Calculated properties

PET-OMat-S (machine-learned potential) predicts that In4AlSb2As3 (space group C2) has a volume per atom of 30.9 Å3/atom.